Computed values

According to GGA-PBE, Ba3ZnP2S (P4/mmm) (at 1.5 GPa) has a lattice constant a of 4.601 Å, a lattice constant c of 10.79 Å, a density of 4.154 g/cm³, a mean distance to the nearest neighbour of 2.726 Å, a shortest distance from Ba to its first shell of neighbours of 3.094 Å and a longest distance from Ba to its first shell of neighbours of 3.255 Å.